First-principles data

LiSnTa₂S₄ (space group R3̄m) by r2SCAN+rVV10 => net magnetization 0.00 μB/atom
LiLuTeSe (space group R3m) by DFT-r2SCAN => volume 25.0 Å³/atom
Li₂RhO₃ (space group C2/m) by DFT-r2SCAN => crystallographic density D_x 5.16 g/cc, energy above the lowest-energy combination of other phases -11 meV/atom, atomization energy per atom 4.44 eV/atom, total DOS at the Fermi energy 0.35 per eV per atom
FePS4 (space group I222) by r2SCAN+rVV10 => maximum local magnetic moment 3.62 μ_B, saturation magnetic polarisation J_s 0.00 T, energy advantage of parallel spin alignment over the best alternative arrangement -40.2 meV per magnetic atom
K₃TaTe₄ (space group R3c) by DFT-PBE => net magnetization 0.00 μB/atom
Ba₂SrV₂O₈ (space group R3m) by r2SCAN+rVV10 => formation energy per atom -3.18 eV/atom
RbLiMg2F6 (space group P-31m) by DFT-r2SCAN => net magnetization 0.00 μB/atom
Mo₂BC (space group Cmcm) by DFT-PBE => shear modulus G 187.1 GPa, Young's modulus E 469 GPa [experimental value: Young's modulus 460 GPa (orthorhombic)]
Ti2Cu2In (space group P4/mbm), no spin by DFT-r2SCAN => crystallographic density D_x 7.22 g/cc, atomization energy per atom 4.08 eV/atom, total DOS at the Fermi energy 0.88 per eV per atom
Cs₃TlCl₆ (space group R3̄c) by DFT-r2SCAN => electronic contribution to the dielectric constant from r2SCAN 2.65
BaTcO3 (space group Pm-3m), double counting: following, kelvin: 600 by PBEsol+DMFT at 600 K, paramagnetic => energy gap from paramagnetic DMFT 0.9 eV, largest long-lived local moment along one axis in paramagnetic DMFT 2.5 μ_B, largest single-axis instantaneous local moment from dynamical mean-field theory 2.77 μ_B
Ba₂Bi₄O₉ (space group Cm) by DFT-r2SCAN => volume 17.6 Å³/atom